{"compound": "TiSTe", "space_group": "#166", "method": "HSE06+D3(BJ)", "remark": "without LO-TO splitting", "ω_max(Γ) [cm-1]": 385}
{"compound": "Zn2SeTe", "space_group": "Pmmn", "method": "DFT-LDA", "remark": "without LO-TO splitting", "ω_max(Γ) [cm-1]": 174}
{"compound": "TiPtSe3Te", "space_group": "P3m1", "method": "r2SCAN+D3(BJ)", "remark": "without LO-TO splitting", "ω_max(Γ) [cm-1]": 286}
{"compound": "Ti3C2V", "space_group": "#194", "method": "SevenNet-0 (machine-learned potential)", "remark": "without LO-TO splitting", "ω_max(Γ) [cm-1]": 705}
{"compound": "BePbSb2", "space_group": "#122", "system": "+2% biaxial strain in the (100) plane", "method": "PET-OMAD-S (machine-learned potential)", "remark": "without LO-TO splitting", "ω_max(Γ) [cm-1]": 478}
{"compound": "ordered SnS0.5Se0.5", "space_group": "#141", "method": "optB88-vdW", "remark": "without LO-TO splitting", "ω_max(Γ) [cm-1]": 156}
{"compound": "PbGe7", "space_group": "P-4m2", "method": "HSE", "remark": "without LO-TO splitting", "ω_max(Γ) [cm-1]": 282}
{"compound": "Pb2SnSTeSe", "space_group": "Imm2", "method": "MACE-MPA-0 (machine-learned potential)", "remark": "without LO-TO splitting", "ω_max(Γ) [cm-1]": 166}
{"compound": "LiBC4N4", "space_group": "#215", "method": "r²SCAN", "remark": "without LO-TO splitting", "ω_max(Γ) [cm-1]": 2334}
{"compound": "Cs4HgP2", "space_group": "#166", "method": "r²SCAN", "remark": "without LO-TO splitting", "ω_max(Γ) [cm-1]": 319}
{"compound": "ScGa2Al2N5", "space_group": "R3m", "method": "PET-OMat-S (machine-learned potential)", "remark": "without LO-TO splitting", "ω_max(Γ) [cm-1]": 758}
{"compound": "MgY4Se7", "space_group": "#8", "system": "+3% uniaxial strain along [010], other dimensions held", "method": "r²SCAN", "remark": "doubtful: this method may have relaxed the cell to another structure than the given one; without LO-TO splitting", "ω_max(Γ) [cm-1]": 243}